First-principles data

1. AlInScN$_3$ (#156), Pb-on-In substitution (site 1 of 2), 1 in 6: r²SCAN (remark: doubtful: the moment doesn't fit the electron count, so bands are partly filled on this k-mesh) total magnetization of the cell 0.875 μB, largest local magnetic moment (spin contribution) 0.132 μB